Computed values

formula & symmetry & method & result \\
\hline
Ba₂LaInSe₄ & P2/m, #10 & r2SCAN+rVV10 & E above hull 115 meV per atom; cohesive energy 4.68 eV per atom; density 5.29 g/cm3 \\
ZnBe₂S₃ & Fdd2, #43 & r²SCAN & B/G ratio 1.63; longitudinal wave speed cL 7.27 km/s; shear-wave speed cs 4.22 km/s; Debye sound velocity vD 4.68 km/s; ΘD 553 K; lower limit of lattice thermal conductivity 1.4 W m-1 K-1 \\
MgPd₄Ga₃ & R3̄m, #166 & r²SCAN & mean Mg Bader volume 5.3 Å^3; mean Pd Bader volume 18.5 Å^3; mean Ga Bader volume 12.8 Å^3 \\
LaNiRhGaSn & P4/nmm, #129 & r²SCAN & Drude plasma frequency 3.80 eV; root-mean-square Fermi velocity 4.01 ×10⁵ m/s; electrical resistivity times electron MFP 14.5 ×10⁻¹⁶ Ω m²; lowest Drude plasma frequency 3.42 eV; plasma frequency along the direction where it is highest 3.97 eV; product of bulk resistivity and mean free path (ρ0λ) along the optimal axis 12.8 ×10⁻¹⁶ Ω m² \\
W₃Ir₂N & P4₁32, #213 & r²SCAN & average Bader charge of W 1.11 e; average Bader charge of Ir -0.88 e; average Bader charge of N -1.59 e \\
La2TlGe2 & P4/mbm & r²SCAN & La-5d N(EF) per eV per La atom 0.57; La-4f N(EF) per eV per La atom 0.058; Tl-6s N(EF) per eV per Tl atom 0.11; Tl-6p N(EF) per eV per Tl atom 0.25; Ge-4s N(EF) per eV per Ge atom 0.025; Ge-4p N(EF) per eV per Ge atom 0.17 \\
hexagonal potassium antimonide & - & r2SCAN+rVV10 & in-plane (ab) hole effective mass 6.0 m_0; m*h,∥c 2.7 m_0 \\
titanium tribromide & P1̄, #2 & r2SCAN+U+rVV10 & mean Ti Bader volume 10.3 Å^3; mean Br Bader volume 34.7 Å^3 \\
Ag3Au & Pmmm & r²SCAN & average Bader charge of Ag 0.10 e; average Bader charge of Au -0.30 e \\
TaFe₄Pt & F4̄3m, #216 & r²SCAN & single-crystal elastic constant C11 321 GPa; single-crystal elastic constant C12 163 GPa; single-crystal elastic constant C44 129 GPa \\
Cs₂LiZrBr₆ & R3̄m, #166 & r2SCAN+rVV10 & magnetic moment 0.0 μ_B/atom \\
CaPd₄Ga₈ & I4/mmm, #139 & r²SCAN & mean Ca Bader volume 13.6 Å^3; mean Pd Bader volume 18.4 Å^3; mean Ga Bader volume 15.6 Å^3 \\
SrYSe₂F & P4/nmm, #129 & r2SCAN shifted to the HSE06 gap & refractive index at 589 nm (E ⊥ c) 2.38; refractive index n in the crystallographic c direction at λ = 589 nm 2.54 \\
Sr2PaScSb4 & P2/m & r2SCAN + SOC & r2SCAN Eg w/ SOC 0.30 eV \\
La₂SiO₄(CO₃) & P1̄, #2 & r2SCAN + SOC & valence-band spin splitting 0.00 meV; k-linear spin-splitting coefficient of the valence band 0.00 eV Å; CB spin splitting 0.00 meV; k-linear conduction-band spin-splitting coefficient 0.00 eV Å \\
RbTl₂BiBr₆ & R3, #146 & r2SCAN+rVV10 & in-plane (ab) hole effective mass 2.9 m_0; m*h,∥c 30 m_0 \\